Formula, Space group, Case, Theory, Remark, Result
O3-NaRhO2, R-3m, Ho on Na's site, r2SCAN with HSE06 band edges, further charges may be stable, zero phonon line (hole capture at charge +1) 2.00 eV; relaxation energy (hole capture at charge +1) 0.83 eV; mean phonon energy (hole capture at charge +1) 50 meV; lower bound on the Huang Rhys factor (hole capture at charge +1) 16.5; classical barrier to nonradiative capture (hole capture at charge +1) 0.41 eV; emission peak if radiative (hole capture at charge +1) 1.17 eV
BiGaTeO6, P312, F on O's site, r2SCAN with HSE06 band edges, -, zero phonon line (hole capture at charge -1) 1.87 eV; relaxation energy (hole capture at charge -1) 1.16 eV; mean phonon energy (hole capture at charge -1) 52 meV; lower bound on the Huang Rhys factor (hole capture at charge -1) 22.1; classical barrier to nonradiative capture (hole capture at charge -1) 0.11 eV; emission peak if radiative (hole capture at charge -1) 0.71 eV
Au2BaP4, "Fddd, #70", O dopant on a P site (O(P)), r2SCAN with HSE06 band edges, -, zero phonon line (electron capture at charge 0) 0.38 eV; relaxation energy (electron capture at charge 0) 0.58 eV; mean phonon energy (electron capture at charge 0) 7 meV; lower bound on the Huang Rhys factor (electron capture at charge 0) 88.2; classical barrier to nonradiative capture (electron capture at charge 0) 0.02 eV
VZn2BiO6, "P-1, #2", Tb dopant on a Bi site (Tb(Bi)), r2SCAN with HSE06 band edges, -, zero phonon line (electron capture at charge +1) 3.21 eV; relaxation energy (electron capture at charge +1) 0.83 eV; mean phonon energy (electron capture at charge +1) 44 meV; lower bound on the Huang Rhys factor (electron capture at charge +1) 18.9; classical barrier to nonradiative capture (electron capture at charge +1) 1.71 eV; emission peak if radiative (electron capture at charge +1) 2.38 eV
AlGa7Sb8, "F-43m, #216", native Sb interstitial (Sb(i)), HSE06, -, zero phonon line (electron capture at charge +1) 0.69 eV; relaxation energy (electron capture at charge +1) 0.15 eV; emission peak if radiative (electron capture at charge +1) 0.54 eV; emission width at 300 K (electron capture at charge +1) 0.21 eV
2H-WS2, P63/mmc, W on S's site, HSE06, -, zero phonon line (electron capture at charge +1) 0.84 eV; relaxation energy (electron capture at charge +1) 0.08 eV; mean phonon energy (electron capture at charge +1) 25 meV; lower bound on the Huang Rhys factor (electron capture at charge +1) 3.3; classical barrier to nonradiative capture (electron capture at charge +1) 1.70 eV; emission peak if radiative (electron capture at charge +1) 0.75 eV
NbS3, P21/c, "N on S's site, site 4e at 0.13 0.07 0.92", r2SCAN+rVV10 with HSE06 band edges, -, zero phonon line (hole capture at charge -1) 0.93 eV; relaxation energy (hole capture at charge -1) 0.33 eV; mean phonon energy (hole capture at charge -1) 34 meV; lower bound on the Huang Rhys factor (hole capture at charge -1) 9.8; classical barrier to nonradiative capture (hole capture at charge -1) 0.26 eV; emission peak if radiative (hole capture at charge -1) 0.59 eV
Pb5ZrTi4O15 (PZT 20/80), "Cmm2, #35", Al dopant on a Zr site (Al(Zr)), r2SCAN with HSE06 band edges, further charges may be stable, zero phonon line (electron capture at charge 0) 3.05 eV; relaxation energy (electron capture at charge 0) 0.93 eV; mean phonon energy (electron capture at charge 0) 41 meV; lower bound on the Huang Rhys factor (electron capture at charge 0) 22.6; classical barrier to nonradiative capture (electron capture at charge 0) 1.22 eV; emission peak if radiative (electron capture at charge 0) 2.13 eV
WBi6O12, "R-3, #148", native O interstitial (O(i)), r2SCAN+rVV10 with HSE06 band edges, -, zero phonon line (hole capture at charge -2) 1.81 eV; relaxation energy (hole capture at charge -2) 1.48 eV
SrAl2S4 (strontium thioaluminate), "Fddd, #70", "Al vacancy defect (v(Al)), site 32h at 0.08 0.3 0.25", r2SCAN with HSE06 band edges, further charges may be stable, zero phonon line (electron capture at charge -2) 1.85 eV; relaxation energy (electron capture at charge -2) 0.80 eV; mean phonon energy (electron capture at charge -2) 34 meV; lower bound on the Huang Rhys factor (electron capture at charge -2) 23.8; classical barrier to nonradiative capture (electron capture at charge -2) 0.34 eV; emission peak if radiative (electron capture at charge -2) 1.04 eV
CuYBaTe2Se, "Cmcm, #63", Fe dopant on a Cu site (Fe(Cu)), r2SCAN+rVV10 with HSE06 band edges, -, zero phonon line (hole capture at charge 0) 0.73 eV; relaxation energy (hole capture at charge 0) 0.29 eV; mean phonon energy (hole capture at charge 0) 18 meV; lower bound on the Huang Rhys factor (hole capture at charge 0) 16.6; classical barrier to nonradiative capture (hole capture at charge 0) 0.16 eV; emission peak if radiative (hole capture at charge 0) 0.44 eV
PdSeO3 (palladium(II) selenite), "C2/m, #12", native O interstitial (O(i)), r2SCAN+rVV10 with HSE06 band edges, further charges may be stable, zero phonon line (electron capture at charge +1) 1.53 eV; relaxation energy (electron capture at charge +1) 0.90 eV; emission peak if radiative (electron capture at charge +1) 0.63 eV; emission width at 300 K (electron capture at charge +1) 0.52 eV
KNdS2, R-3m, P on S's site, r2SCAN+rVV10 with HSE06 band edges, further charges may be stable, zero phonon line (electron capture at charge 0) 1.64 eV; relaxation energy (electron capture at charge 0) 0.52 eV; mean phonon energy (electron capture at charge 0) 26 meV; lower bound on the Huang Rhys factor (electron capture at charge 0) 20.2; classical barrier to nonradiative capture (electron capture at charge 0) 0.60 eV; emission peak if radiative (electron capture at charge 0) 1.12 eV
GaSe (gallium monoselenide), "C2/m, #12", "F dopant on a Se site (F(Se)), site 4i at 0.34 0 0.94", r2SCAN+rVV10 with HSE06 band edges, further charges may be stable, zero phonon line (hole capture at charge -1) 1.09 eV; relaxation energy (hole capture at charge -1) 0.69 eV
beta-sodium metagallate, -, "N dopant on an O site (N(O)), site 4a at 0.11 0.16 0.44", r2SCAN with HSE06 band edges, -, zero phonon line (hole capture at charge -1) 3.10 eV; relaxation energy (hole capture at charge -1) 0.92 eV; mean phonon energy (hole capture at charge -1) 54 meV; lower bound on the Huang Rhys factor (hole capture at charge -1) 16.9; classical barrier to nonradiative capture (hole capture at charge -1) 1.29 eV; emission peak if radiative (hole capture at charge -1) 2.18 eV
MgTa2O6 (magnesium ditantalate), "P42/mnm, #136", Ta antisite on the Mg site (Ta(Mg)), r2SCAN with HSE06 band edges, further charges may be stable, zero phonon line (hole capture at charge +2) 3.58 eV; relaxation energy (hole capture at charge +2) 1.10 eV; mean phonon energy (hole capture at charge +2) 77 meV; lower bound on the Huang Rhys factor (hole capture at charge +2) 14.2; classical barrier to nonradiative capture (hole capture at charge +2) 1.40 eV; emission peak if radiative (hole capture at charge +2) 2.48 eV